Simulation summary

amorphous InGaZnO4 of low density (4.75 g/cm³), In atom (neighbours O at 2.16, 2.19, 2.19 and 2.29 Å; H at 1.72 Å; nearest metal Ga at 2.93 Å; 1.72 Å from the defect) at an O vacancy holding one H (charge -1; as H on metal; the missing O was bonded to 3 In; nearest metals In at 1.6 Å, In at 1.9 Å, In at 2.1 Å, Zn at 3.0 Å and Zn at 3.3 Å)
functional: r²SCAN
remark: not checked against measurements; a learned potential made the glass; it may ionize in a larger cell; metals trap two of the electrons, and in HSE06 such forms are almost never as stable as charge +1; without the cell's charged background, about 0.2 eV higher per unit of positive charge; with the core hole its sign may differ
initial-state In 1s binding-energy shift (relative to its element's mean in the defect-free film): -0.08 eV
initial-state In 1s binding-energy shift (relative to the same atom without the defect): 0.03 eV

a-In-Ga-O (cation ratio In:Ga = 3:1), In atom (bonded to 6 O; 3.60 Å from the defect) at interstitial H (charge -1; as a hydroxyl; nearest metals In at 2.5 Å, In at 2.7 Å, In at 2.7 Å, In at 2.7 Å and In at 2.8 Å)
functional: r²SCAN
remark: not checked against measurements; a learned potential made the glass; it may ionize in a larger cell; metals trap two of the electrons, and in HSE06 such forms are almost never as stable as charge +1; without the cell's charged background, about 0.2 eV higher per unit of positive charge; with the core hole its sign may differ
initial-state In 1s binding-energy shift (relative to its element's mean in the defect-free film): -0.06 eV
initial-state In 1s binding-energy shift (relative to the same atom without the defect): -0.01 eV

amorphous In-Ga-Zn oxide (In:Ga:Zn = 2:1:1), In atom (bonded to 6 O; 3.98 Å from the defect) at an O vacancy holding one H (charge +1; as H on metal; the missing O was bonded to 2 In and 2 Zn; nearest metals Zn at 2.0 Å, In at 2.2 Å, In at 2.2 Å, Zn at 2.5 Å and Zn at 3.5 Å)
functional: r²SCAN
remark: not checked against measurements; a learned potential made the glass; without the cell's charged background, about 0.2 eV higher per unit of positive charge; with the core hole its sign may differ
initial-state In 1s binding-energy shift (relative to its element's mean in the defect-free film): -0.30 eV
initial-state In 1s binding-energy shift (relative to the same atom without the defect): 0.12 eV

a-InGaZnO (In:Ga:Zn = 5:1:6), In atom (bonded to 7 O; 3.93 Å from the defect) at an O vacancy (charge +2; the missing O was bonded to 1 In and 3 Zn; nearest metals Zn at 2.0 Å, In at 2.3 Å, Zn at 2.4 Å, Zn at 2.5 Å and In at 3.6 Å)
functional: r²SCAN
remark: not checked against measurements; a learned potential made the glass; without the cell's charged background, about 0.2 eV higher per unit of positive charge; with the core hole its sign may differ
initial-state In 1s binding-energy shift (relative to its element's mean in the defect-free film): 0.22 eV
initial-state In 1s binding-energy shift (relative to the same atom without the defect): 0.20 eV

a-InGaZnO (In:Ga:Zn = 3:1:2), In atom (bonded to 5 O and 1 H; to 5 O without the defect; 2.29 Å from the defect) at an O vacancy holding one H (charge +1; as H on metal; the missing O was bonded to 4 In; nearest metals In at 2.0 Å, In at 2.3 Å, In at 2.4 Å, In at 2.4 Å and In at 3.4 Å)
functional: r²SCAN
remark: not checked against measurements; a learned potential made the glass; the structure isn't a minimum in HSE06; includes a lasting rearrangement of the glass; without the cell's charged background, about 0.2 eV higher per unit of positive charge; with the core hole its sign may differ
initial-state In 1s binding-energy shift (relative to its element's mean in the defect-free film): 0.19 eV
initial-state In 1s binding-energy shift (relative to the same atom without the defect): -0.22 eV

a-InGaZnO (In:Ga:Zn = 3:1:1), In atom (bonded to 6 O; 3.75 Å from the defect) at an O vacancy holding two H (charge 0; as two H on metals; the missing O was bonded to 1 In and 3 Zn; nearest metals Zn at 1.9 Å, Zn at 2.1 Å, In at 2.1 Å, Zn at 2.8 Å and Zn at 3.3 Å)
functional: r²SCAN
remark: not checked against measurements; a learned potential made the glass; with the core hole its sign may differ
initial-state In 1s binding-energy shift (relative to its element's mean in the defect-free film): -0.34 eV
initial-state In 1s binding-energy shift (relative to the same atom without the defect): -0.10 eV

a-InGaZnO (In:Ga:Zn = 4:2:3), In atom (bonded to 5 O; 3.98 Å from the defect) at an O vacancy (charge +2; the missing O was bonded to 2 In, 1 Ga and 1 Zn; nearest metals Zn at 2.0 Å, In at 2.2 Å, Ga at 2.3 Å, In at 2.6 Å and Zn at 3.1 Å)
functional: r²SCAN
remark: not checked against measurements; a learned potential made the glass; without the cell's charged background, about 0.2 eV higher per unit of positive charge; with the core hole its sign may differ
initial-state In 1s binding-energy shift (relative to its element's mean in the defect-free film): 0.26 eV
initial-state In 1s binding-energy shift (relative to the same atom without the defect): 0.21 eV

a-InGaZnO (In:Ga:Zn = 10:1:1), In atom (bonded to 4 O and 1 H; to 5 O without the defect; 2.15 Å from the defect) at an O vacancy holding one H (charge +1; as H on metal; the missing O was bonded to 2 In, 1 Ga and 1 Zn; nearest metals In at 2.1 Å, Zn at 2.2 Å, In at 2.2 Å, Ga at 2.4 Å and In at 3.6 Å)
functional: r²SCAN
remark: not checked against measurements; a learned potential made the glass; without the cell's charged background, about 0.2 eV higher per unit of positive charge; with the core hole its sign may differ
initial-state In 1s binding-energy shift (relative to its element's mean in the defect-free film): 0.28 eV
initial-state In 1s binding-energy shift (relative to the same atom without the defect): 0.46 eV

amorphous In2O3, In atom (bonded to 6 O; to 5 O without the defect; 2.65 Å from the defect) at interstitial H (charge -1; as a hydroxyl; nearest metals In at 2.6 Å, In at 2.6 Å, In at 2.8 Å, In at 2.9 Å and In at 3.0 Å)
functional: r²SCAN
remark: not checked against measurements; a learned potential made the glass; it may ionize in a larger cell; metals trap two of the electrons, and in HSE06 such forms are almost never as stable as charge +1; includes a lasting rearrangement of the glass; without the cell's charged background, about 0.2 eV higher per unit of positive charge; with the core hole its sign may differ
initial-state In 1s binding-energy shift (relative to its element's mean in the defect-free film): 0.46 eV
initial-state In 1s binding-energy shift (relative to the same atom without the defect): 0.05 eV

a-In-Zn-O (cation ratio In:Zn = 1:1), In atom (bonded to 5 O; 3.96 Å from the defect) at interstitial H (charge +1; as a hydroxyl; nearest metals In at 2.3 Å, Zn at 2.5 Å, In at 2.6 Å, In at 2.6 Å and In at 2.9 Å)
functional: r²SCAN
remark: not checked against measurements; a learned potential made the glass; without the cell's charged background, about 0.2 eV higher per unit of positive charge; with the core hole its sign may differ
initial-state In 1s binding-energy shift (relative to its element's mean in the defect-free film): -0.22 eV
initial-state In 1s binding-energy shift (relative to the same atom without the defect): -0.02 eV

a-InGaZnO (In:Ga:Zn = 2:1:2), In atom (bonded to 5 O; 3.64 Å from the defect) at interstitial H (charge -1; as H on metal; nearest metals Zn at 1.6 Å, Ga at 1.8 Å, In at 3.0 Å, Zn at 3.5 Å and In at 3.5 Å)
functional: r²SCAN
remark: not checked against measurements; a learned potential made the glass; usually not the lowest form at this charge; includes a lasting rearrangement of the glass; without the cell's charged background, about 0.2 eV higher per unit of positive charge; with the core hole its sign may differ
initial-state In 1s binding-energy shift (relative to its element's mean in the defect-free film): 0.04 eV
initial-state In 1s binding-energy shift (relative to the same atom without the defect): 0.06 eV

a-InGaZnO (In:Ga:Zn = 1:3:2), In atom (bonded to 4 O; to 5 O without the defect; 2.50 Å from the defect) at an O vacancy (charge 0; the missing O was bonded to 1 In, 1 Ga and 2 Zn; nearest metals Ga at 1.4 Å, Zn at 1.4 Å, In at 2.5 Å, Zn at 2.7 Å and Zn at 3.4 Å)
functional: r²SCAN
remark: not checked against measurements; a learned potential made the glass; with the core hole its sign may differ
initial-state In 1s binding-energy shift (relative to its element's mean in the defect-free film): 0.01 eV
initial-state In 1s binding-energy shift (relative to the same atom without the defect): 0.32 eV